Simulation summary

Formula  Case  Theory  Remark  Initial-state O 1s binding-energy shift (relative to its element's mean in the defect-free film) [eV]  Initial-state O 1s binding-energy shift (relative to the same atom without the defect) [eV]
amorphous InGaZnO4 of low density (5.53 g/cm³)  O atom (bonded to 3 In and 1 Zn; 3.20 Å from the defect) at an O vacancy holding two H (charge 0; as two H on metals; the missing O was bonded to 1 In, 1 Ga and 1 Zn; nearest metals Zn at 2.6 Å, In at 2.6 Å, Ga at 2.7 Å, Zn at 2.9 Å and Zn at 3.2 Å)  r²SCAN  not checked against measurements; a learned potential made the glass; with the core hole its sign may differ  -0.53  -0.26